First-principles data

According to PBE+D3(BJ), a (100)-oriented Na3LiAgCl3Br2 surface (Imm2) (7.9 Å thin film) has a theoretical smallest direct gap of 2.594 eV.
At the r2SCAN level, a neutral lead vacancy (VPb) (6-fold site) in shandite Ni3Pb2S2 (28-site supercell) shows a mean outward shift of the defect site's first shell of neighbours of 0.082 Å and a largest shift of a host atom of 0.088 Å.
At the PBE level, a (100)-oriented CoCu surface (C2/m) (8.2 Å thin film) shows a density of states within about 0.2 eV of the Fermi level of 0.896 states/eV per atom, a spin polarisation near the Fermi level of -63.09 % and a largest spin moment on one atom of 1.710 μB.
According to PBE, a neutral Sn interstitial in Ag6InSn (P4/mmm) (32-atom cell) has a largest shift of a host atom of 0.664 Å.
At the PBE+D3(BJ) level, a two-dimensional (2D) nanosheet of WMoS4 (Pmmn) (layer count 2) shows a cleavage energy of 0.56 J/m².
According to HSE06@PBE, a (100)-oriented Al3As2Sb surface (Imm2) (4.1 Å thin film) has an electron affinity of 3.38 eV.
At the HSE06 level, tantalum-site ruthenium (RuTa) (6-fold site) in MgTiTa2O8 (P2) (substituted fraction x = 1/4) (remark: doubtful) shows a theoretical widest gap near the Fermi level of 2.430 eV.
At the r2SCAN level, a neutral indium vacancy (VIn) (site 2 of 2) in In2AlN3 (P3m1) (24-atom cell, μi = μi(pure element)) shows a defect formation energy of 5.72 eV.